RPBE//r²SCAN+rVV10 predicts that the ligand transfer F* + Ga(NMe2)3 → NMe2* + GaF(NMe2)2, which hands NMe2 to a top In atom (originally bonded to 6 F) on InF3(01-12) facet (1.17 nm² surface cell) (remark: r2SCAN+rVV10 missed its lab check on barriers; a higher saddle may lie on the way; a lower path may exist; its electronic state is in doubt; the saddle may be that of another motion) has a reverse barrier (from the adsorbed products) of 0.60 eV.
r²SCAN+rVV10 predicts that the etch step *HfF4 + HCl(g) → *HfF4-Cl + H (on 1 O), where Cl is shared with Hf (HCl splitting its H-Cl bond) on amorphous HfO2 (6.7 F nm⁻²) (bonded neighbors of one Hf in the initial state: O (1.96, 2.03, 2.03 Å), F (2.16, 2.18, 2.25, 2.43 Å), lateral cell area 1.19 nm²) (remark: not checked against measurements; a barrierless path may exist; a higher saddle may lie on the way; one patch of a glass that a learned potential made; one site of one small amorphous model; other bonds change too; the product isn't quite the equation's; the saddle covers only a later part of the step; the saddle covers only part of the step; the saddle may be that of another motion; the surface is metastable, as it has a lower form) has a reverse barrier of 0.61 eV.
HSE06-D3(BJ)//r²SCAN+rVV10 gives the ligand transfer O* + COCl2 → O-COCl* + Cl*, which hands Cl to a top Al atom (originally bonded to 3 O) on adsorbate-free amorphous Al2O3 (1.11 nm² surface cell) (remark: not checked against measurements; a higher saddle may lie on the way; one patch of a glass that a learned potential made; the ligand ends on another atom; the saddle covers only a later part of the step; the saddle covers only part of the step) a reverse barrier of 1.17 eV.
r2SCAN gives a Si₂Ge≡Ge• centre near the SiO2/relaxed Si0.25Ge0.75(001) interface (0.9 Å into the Si0.25Ge0.75 from interface 1, total charge 0, reaction: Ge• + HF → Ge-F + H) (remark: one path at one site in one model; the released atom ends up bonded, not free; an end point may not be fully relaxed; the products have a lower arrangement; not checked against measurements) a reverse barrier of 0.95 eV and a reaction energy (final less initial state) of 0.24 eV.
LC-ωPBE predicts that a dangling bond on an As atom bonded to three Ga, near the HfO2–GaAs(110) interface (1.2 Å into the GaAs from interface 2, the lower (110) face of GaAs against HfO2, total charge 0, reaction: As• + H2O → As-OH + H) (remark: one path at one site in one model; the released atom ends up bonded, not free; an end point may not be fully relaxed; the end is hardly a minimum; the climb out of an intermediate well exceeds this barrier; more than one step, with one saddle converged; no saddle lies above both ends; not checked against measurements) has a reverse barrier of 0.00 eV.
r²SCAN+rVV10 predicts that the ligand transfer O* + CCl4 → O-CCl3* + Cl*, which hands Cl to a top Ga atom (originally bonded to 3 O) on pristine β-Ga2O3(010) (1.37 nm² surface cell) (remark: not checked against measurements; includes a rearrangement of the surface; its electronic state is in doubt; the path was followed in a higher electronic state; the surface is metastable, as it has a lower form) has a reverse barrier of 2.50 eV.
HSE06-D3(BJ)//r²SCAN+rVV10 gives the reaction O-H* + SnBr4 → O-SnBr3* + HBr (first ligand exchange) on hydroxylated wz-ZnO(0001) with 5.6 bridging OH per nm² (1.08 nm² surface cell) (remark: r2SCAN+rVV10 missed its lab check on barriers; a higher saddle may lie on the way; the polar slab has an unscreened field; the saddle covers only a later part of the step; the saddle covers only part of the step; the saddle may be that of another motion) a reverse barrier (from the adsorbed products) of 0.03 eV.
HSE06-D3(BJ)//r²SCAN+rVV10 gives the reaction In-O-H* + GaMe3 → In-O-GaMe2* + CH4 (next cycle's ligand exchange; following O-H* + InMe3 → O-InMe2* + CH4 and then O-InMe2* + H2O → O-InMe(OH)* + CH4 and then O-InMe(OH)* + H2O → O-In(OH)2* + CH4; the grafted In is bonded to one O and one OH of the surface) on (101) face of α-cristobalite (SiO2) bearing 4.9 single silanols (≡Si–OH) per square nanometre (1.63 nm² supercell) (remark: r2SCAN+rVV10 missed its lab check on barriers; a barrierless path may exist; a higher saddle may lie on the way; the saddle covers only a later part of the step; the saddle covers only part of the step; the starting surface has a lower form) a reverse barrier (from the adsorbed products) of 1.11 eV.
HSE06 predicts that an ordinary N atom close to the interface between Si4O5N2 and the underlying Si(001) (0.1 Å into the amorphous Si4O5N2 from interface 2, total charge +1, reaction: H in a bond of the channel → H on the interface's N) (remark: one path at one site in one model; not checked against measurements) has a reverse barrier of 1.98 eV.
HSE06-D3(BJ)//r²SCAN+rVV10 gives the etch step (*Si)Ge(OH)3 + H2O(g) → *SiH + Ge(OH)4(g) (H2O breaking the last Ge-Si back bond; once the site has reacted with 2 H2O) on (2×1) Si0.5Ge0.5(100) with one hydrogen atom chemisorbed on each atom of the surface dimers (at the germanium atom originally bound to oxygen at 1.78, 1.79 and 1.80 Å and to silicon at 2.39 Å, with the 2.39 Å bond being cleaved, 1.22 nm² slab model) (remark: r2SCAN+rVV10 missed its lab check on barriers; a lower path may exist; may include the relief of strain in an etched pit; one random arrangement of the alloy) a reverse barrier (from the adsorbed products) of 1.93 eV.
ωB97M-V//r²SCAN+rVV10 predicts that the etch step *InCl + Cl2(g) → *InCl-Cl + Cl (on 1 As), where Cl is shared with In (Cl2 splitting its Cl-Cl bond; once the site has reacted with 1 Cl2) on bare (110) facet of InAs (1.57 nm² surface cell) (remark: not checked against measurements; a barrierless path may exist; a higher saddle may lie on the way; a lower path may exist; the saddle covers only a later part of the step; the saddle covers only part of the step) has a reverse barrier of 0.20 eV.
HSE06 gives Si DB with N_2O backbonding near the Si2N2O/Si(001) interface (3.4 Å into the amorphous Si2N2O from interface 2, total charge 0, reaction: Si• + HF → Si-F + H) (remark: one path at one site in one model; the released atom ends up bonded, not free; an end point may not be fully relaxed; more than one step, with one saddle converged; not checked against measurements) a reverse barrier of 2.25 eV.
HISS predicts that an As dangling bond, one As, one Ga and one In backbond, near the Al2O3/In0.5Ga0.5As(001) interface with As-terminated In0.5Ga0.5As (1.3 Å into the In0.5Ga0.5As from interface 1, the upper As-terminated (001) face of In0.5Ga0.5As against Al2O3, total charge 0, reaction: As• + NH3 → As-NH2 + H) (remark: one path at one site in one model; the dangling bond's spin starts on another atom; the released atom ends up bonded, not free; an end point may not be fully relaxed; may include a change elsewhere in the stack; more than one step, with one saddle converged; the path dips below its end; not checked against measurements) has a reverse barrier of 0.60 eV.
HSE06-D3(BJ)//r²SCAN+rVV10 predicts that the etch step (*Ge)GeF3 + HCl(g) → *GeH + GeClF3(g) (HCl breaking the last Ge-Ge back bond; once the site has reacted with 2 HF) on H-covered Ge(111) with one adatom bound to each topmost Ge (1.25 nm² surface cell) (remark: r2SCAN+rVV10 missed its lab check on barriers; its electronic state is in doubt; may include the relief of strain in an etched pit) has a reverse barrier (from the adsorbed products) of 2.15 eV.
HSE06 predicts that an N vacancy near the interface of SiO2 on the polar faces of GaN (0.7 Å into the GaN from interface 2, the N face, (000-1), of GaN against SiO2, total charge +1, reaction: among the atoms of the N vacancy + H2, a step that breaks Ga-H and Si-H and forms Ga-H and Si-H) (remark: one path at one site in one model; a more direct path may be much lower; the products have a lower arrangement; not checked against measurements) has a reverse barrier of 0.48 eV.
HSE06-D3(BJ)//r²SCAN+rVV10 predicts that the reaction O-H* + Sn(NMe2)4 → O-Sn(NMe2)3* + HNMe2 (first ligand exchange) on hydroxylated anatase TiO2(001), with 4.7 terminal OH per nm² (1.28 nm² cell) (remark: r2SCAN+rVV10 missed its lab check on barriers; a barrierless path may exist; a higher saddle may lie on the way; other bonds change too; the saddle covers only a later part of the step; the saddle covers only part of the step) has a reverse barrier (from the adsorbed products) of 0.50 eV.
RPBE gives a Si dangling bond (backed by three Si, a centre of the Pb family) near the interface of SiO2 on Si0.75Ge0.25(110) strained to Si (0.9 Å into the Si0.75Ge0.25 from interface 1, total charge 0, reaction: Si-H → bare Si + H on a nearby anion) (remark: one path at one site in one model; the end is hardly a minimum; the same calculation in HSE06 missed its lab check) a reverse barrier of 0.00 eV and a reaction energy (final less initial state) of 1.86 eV.
HSE06-D3(BJ)//r²SCAN+rVV10 gives the ligand transfer F* + Si(CH3)4 → CH3* + SiF(CH3)3, which hands CH3 to a top Pb atom (originally bonded to 7 F) on (111) face of β-PbF2 (1.35 nm² surface cell) (remark: r2SCAN+rVV10 missed its lab check on barriers; a lower path may exist; a surface atom is also pulled from its site; may include a rearrangement of the surface) a reverse barrier (from the adsorbed products) of 1.25 eV.
ωB97M-V//r²SCAN+rVV10 predicts that the reaction O-H* + TaCl5 → O-TaCl4* + HCl (first ligand exchange) on hydroxylated hexagonal La2O3(0001) (10.0 OH nm⁻²) (1.20 nm² surface cell) (remark: r2SCAN+rVV10 missed its lab check on barriers; a higher saddle may lie on the way; the saddle covers only a later part of the step; the saddle covers only part of the step; the saddle may be that of another motion) has a reverse barrier (from the adsorbed products) of 0.03 eV.
HSE06-D3(BJ)//r²SCAN+rVV10 with a CCSD(T) cluster correction predicts that the etch step (*N)2SiF2 + Cl(g) → (*N)SiClF2 + *N• (Cl• breaking the Si-N back bond, from the Si side; once the site has reacted with 1 HF; the site also has a dative bond to *NH2) on F/NH-terminated β-Si3N4(0001) (6.0 F/nm², 6.0 NH/nm²) (1.50 nm² surface cell) (remark: this method missed its lab check on barriers; any barrier to the etchant's arrival is left out; other bonds change too; semilocal DFT tends to lower or remove radicals' barriers; the saddle covers only a later part of the step; the saddle covers only part of the step; the saddle may be that of another motion) has a reverse barrier of 0.64 eV.
ωB97M-V//r²SCAN+rVV10 predicts that the ligand transfer F* + Al(CH3)3 → CH3* + AlF(CH3)2, which hands CH3 to a top In atom (originally bonded to 3 O and 3 F; already with 2 CH3 in place of as many F; already 2.7 Å from its original site) on fluorinated bixbyite In2O3(111) with 3.4 F/nm² (1.78 nm² surface cell) (remark: r2SCAN+rVV10 missed its lab check on barriers; a higher saddle may lie on the way; other bonds change too) has a reverse barrier (from the adsorbed products) of 2.42 eV.
HSE06 predicts that an O vacancy near the interface of SiO2 on the polar faces of 4H-SiC (3.5 Å into the amorphous SiO2 from interface 1, the Si face, (0001), of 4H-SiC against SiO2, total charge 0, reaction: Si-Si + a free H atom → Si• + H-Si, or a bridge of H) (remark: one path at one site in one model; the products have a lower arrangement; not checked against measurements) has a reverse barrier of 2.09 eV.
r²SCAN+rVV10 gives a regular Si-O bond near the interface of HfO2/nitrided SiO2 on Si(001) (1.4 Å into the amorphous SiO2 from interface 2, the first interface of SiO2 with HfO2, total charge 0, reaction: Si-O + H2O → Si-OH + H-O) (remark: one path at one site in one model; not checked against measurements) a reverse barrier of 0.40 eV.
r²SCAN+rVV10 gives a regular Si-O bond near the interface of amorphous SiO2 on β-Ga2O3(-201) (1.7 Å into the amorphous SiO2 from interface 1, total charge 0, reaction: Si-O + HF → Si-F + H-O) (remark: one path at one site in one model; the bonds that change differ from those named; an end point may not be fully relaxed; the top is that of the reactants' approach, before the bond breaks; not checked against measurements) a reverse barrier of 1.84 eV.
r2SCAN gives an In dangling bond (backed by two P and one O) near the interface of Al2O3 on In-terminated InP(001) (0.4 Å into the InP from interface 2, the lower cation-terminated (001) face of InP against Al2O3, total charge 0, reaction: In-H + H2O → In-OH + H2) (remark: one path at one site in one model; an end point may not be fully relaxed; not checked against measurements) a reverse barrier of 1.23 eV.
HISS predicts that the •Si≡Si3 defect near the HfO2/Si(001) interface (0.6 Å into the Si from interface 1, the upper (001) face of Si against HfO2, total charge 0, reaction: Si-F + H2O → Si-OH + HF) (remark: one path at one site in one model; the bonds that change differ from those named; an end point may not be fully relaxed; more than one step, with one saddle converged; the path dips below its end; not checked against measurements) has a reverse barrier of 0.47 eV.
HSE06 gives a Si dangling bond (backed by three Si, a centre of the Pb family) near the interface of SiO2 on Si(001), model 2 (1.1 Å into the Si from interface 1, total charge +1, reaction: Si-H → bare Si + H in a nearby bond) (remark: one path at one site in one model; this method missed its lab check) a reverse barrier of 0.72 eV.
HSE06 predicts that a near-interface Si dangling bond backed by three C, Al2O3 on 4H-SiC(0001) (0.9 Å into the 4H-SiC from interface 1, the Si face, (0001), of 4H-SiC against Al2O3, total charge +1, reaction: Si-H → bare Si + H in a nearby bond) (remark: one path at one site in one model; the end is hardly a minimum; this method missed its lab check) has a reverse barrier of 0.02 eV.
RPBE//r²SCAN+rVV10 predicts that the reaction Mo(CO)6 → Mo(CO)5* + CO* (dissociative adsorption) on bare Ta(110) (1.23 nm² cell) (remark: r2SCAN+rVV10 missed its lab check on barriers; a higher saddle may lie on the way; the saddle covers only a later part of the step; the saddle covers only part of the step; the saddle may be that of another motion) has a reverse barrier of 0.34 eV.
HSE06-D3(BJ)//r²SCAN+rVV10 predicts that the reaction AlCl3(g) → AlCl2* + Cl* (dissociative adsorption) at the two atoms of one dimer (bare Si and bare Si) on otherwise H-covered 3C-SiC(001)-2×1 (1.52 nm² cell) (remark: r2SCAN+rVV10 missed its lab check on barriers; a higher saddle may lie on the way; the saddle covers only a later part of the step; the saddle covers only part of the step) has a reverse barrier of 0.15 eV.
ωB97M-V//r²SCAN+rVV10 gives the reaction O-Hf(NMe2)3* + H2O → O-Hf(NMe2)2(OH)* + HNMe2 (co-reactant's ligand exchange; following O-H* + Hf(NMe2)4 → O-Hf(NMe2)3* + HNMe2; the grafted Hf is bonded to one O and one OH of the surface) on a-Ta2O5 surface, OH coverage 4.7 nm⁻² (1.27 nm² surface cell) (remark: r2SCAN+rVV10 missed its lab check on barriers; a barrierless path may exist; a lower path may exist; one patch of a glass that a learned potential made; other bonds change too; the starting surface has a lower form) a reverse barrier (from the adsorbed products) of 1.22 eV and an overall barrier (largest rise from any state to a later one, desorption included) of 0.52 eV.
HSE06-D3(BJ)//r²SCAN+rVV10 gives the etch step COF2(g) → COF (on 1 Ga and 1 O) + F (on 2 Zn), with the surface's O-Ga and In-O formed (COF2 breaking its C-F bond) on amorphous InGaZnO4 (bare surface) (1.16 nm² surface cell) (remark: not checked against measurements; a higher saddle may lie on the way; one patch of a glass that a learned potential made; the path starts from an adduct; the saddle covers only a later part of the step; the saddle covers only part of the step) a reverse barrier of 0.71 eV.